Simulation summary

crystal & symmetry & system & theory & remark & hafnium-177 hyperfine interaction tensor eigenvalue closest to zero [MHz] & intermediate-magnitude principal value of the ¹⁷⁷Hf hyperfine tensor [MHz] & ¹⁷⁷Hf principal hyperfine coupling constant (largest in magnitude) [MHz] \\
\hline
monoclinic hafnium dioxide & P2$_{1}$/c & defect pair of Hf-site Ca and Hf-site Si, charge -1, spin 1/2, about C1 symmetry, nucleus: Hf with 7 O at 1.99 to 2.27 Å, 2.24 Å from the atom with the most spin & hybrid DFT (HSE06) & this charge is never the stable one; the isotropic part lacks core polarization & -19.3 & -20.6 & -22.2 \\